Computed values

formula, case, theory, remark, electronic energy of reaction [eV], "ΔG_rxn (200 °C, each gas at 1 bar) [eV]", "ΔG_rxn (300 °C, each gas at 1 bar) [eV]", "ΔG_rxn (400 °C, each gas at 1 bar) [eV]"
the reaction Pt(CH3)3Cp(g) + 71/4 O3(g) → Pt(s) + 8 CO2(g) + 21/4 H2(g) + 71/4 O2(g) + 7/4 H2O(g), -, rev-vdW-DF2, "this method missed its lab check, putting depositions too far uphill", -59.82, -69.24, -71.09, -72.90
reaction Mo(PhMe)2(g) + chd(g) → Mo(s) + cyclo[CH2CH2CH2CH2CHCH](g) + 7/3 C6H6(g), "chd: 1,3-cyclohexadiene", rev-vdW-DF2, "this method missed its lab check, putting depositions too far uphill", -1.60, -2.45, -2.62, -2.79
reaction TiI4(g) + 4 SiH2Cl2(g) → TiSi2(s) + SiCl2(g) + SiI2(g) + 6 HCl(g) + 2 HI(g), -, rev-vdW-DF2, "this method missed its lab check, putting depositions too far uphill", 8.48, 5.09, 4.44, 3.79
the reaction Rh(EtCp)(chd)(g) + 2 chd(g) → Rh(s) + 3 C6H6(g) + 7/2 C2H2(g) + 4 H2(g), "chd: 1,3-cyclohexadiene", r2SCAN+rVV10//rev-vdW-DF2, "this method missed its lab check, putting depositions too far uphill", 8.80, 2.54, 1.48, 0.40
overall reaction MoI4(g) + 4 SiH3N(CH3)2(g) = MoSi2(s) + 4 CH3NCH2(g) + 2 SiI2(g) + 8 H2(g), -, optB88-vdW//rev-vdW-DF2, "this method missed its lab check, putting depositions too far uphill", 5.53, -0.83, -1.94, -3.06
the reaction Ir(C2H4)2Cp(g) + 2 H2(g) → Ir(s) + 5/6 CpH(g) + 11/6 C2H4(g) + 7/6 CH4(g), -, RPBE//rev-vdW-DF2, "this method missed its lab check, putting depositions too far uphill", -1.82, -2.49, -2.66, -2.83
the reaction HfBr4(g) + 3/2 SiH3Cl(g) → HfSi(s) + 1/2 SiHCl3(g) + 4 HBr(g), -, optB88-vdW//rev-vdW-DF2, "this method missed its lab check, putting depositions too far uphill", 4.09, 2.92, 2.70, 2.48
reaction Ti(N(CH3)2)2Cl2(g) + 2 Al(CH3)3(g) + 3/2 H2(g) → TiAl(s) + Al(CH3)Cl2(g) + 2 CH3NCH2(g) + 5 CH4(g), -, r2SCAN+rVV10//rev-vdW-DF2, "this method missed its lab check, putting depositions too far uphill", -0.15, -1.88, -2.25, -2.60